compound; case; method; remark; result
the gas-phase dissociative electron attachment e⁻ + HfCl2(OMe) → HfCl2⁻ + OCH3; -; CCSD(T)//ωB97X-D3(BJ); not checked against measurements; E_th (thermochemical, 0 K) 3.93 eV
free pair of neutral beryllium and gallium atoms; most stable electronic state found within the spin-unrestricted approach; scalar-relativistic ωB97M-V; unlike r2SCAN's; "difference between the numbers of majority- and minority-spin electrons at 0.7 Å 1; difference between the numbers of majority- and minority-spin electrons at 1.8 Å 1"
gas-phase dissociation GeH2(vinyl) → GeH(vinyl) + H; -; B2GP-PLYP-D3(BJ)//ωB97X-D3(BJ); not checked against measurements; BDE at 0 K 2.25 eV
CCHCHO(a) → CHCHC(a) + O(a) on the Ir(111) facet; -; RPBE//rev-vdW-DF2; -; activation energy from the adsorbed reactant 1.68 eV
Os grown pseudomorphically on Pd(111); -; DFT (PBEsol); the same calculation in r2SCAN+rVV10 missed its lab check on wetting; "energy cost per film atom of growing monolayer 1 from strain-free bulk metal (negative when wetting is favoured) 1.03 eV; per-atom energy of added monolayer 2 with the unstrained bulk metal as zero -0.29 eV; per-atom energy of added monolayer 3 with the unstrained bulk metal as zero -0.01 eV; excess surface energy of the monolayer-covered substrate over the bare substrate, bulk-metal reference 2.53 J m⁻²; mean adatom binding energy in the first ML, gas-phase atom reference (positive = bound) 8.43 eV; energy per atom to bury the first monolayer beneath the top substrate layer -0.62 eV"
a single Rh adatom on Rh(111) with Ag in a quarter of its top layer; -; DFT (PBEsol); "the same calculation in r2SCAN+rVV10 missed its lab check on metal adatoms; functionals disagree on its spin; the added element's arrangement is assumed"; adsorption energy relative to the free atom (negative = bound) -5.152 eV
W(110) surface reaction step WBr5(s) + BH2(s) → WBr4(s) + BH2Br(s), with (s) denoting an adsorbed surface species; -; harmonic transition-state theory on RPBE//rev-vdW-DF2; only an estimate, as no saddle converged; "log10 of the site-normalized forward rate constant in s⁻¹ at unit coverages, 200 °C 10.1; log10 of the site-normalized forward rate constant in s⁻¹ at unit coverages, 300 °C 10.7; log10 of the site-normalized forward rate constant in s⁻¹ at unit coverages, 400 °C 11.1; log10 of the reverse rate coefficient in s⁻¹ per surface site at 300 °C, for unit coverages of the reacting species 10.1"
beta-silicon nitride; nitrogen vacancies, N site at Wyckoff position 2c (3-fold axis), q = +1; r2SCAN + T-matrix; "not checked against measurements; the defect's scattering is probably a little low; a weak resonance can come from the cell's size; this method makes the pure crystal's conductivity far too high; a lower structure may have been missed; this charge state may not be the stable one"; resonance frequency for phonon scattering 4.5 THz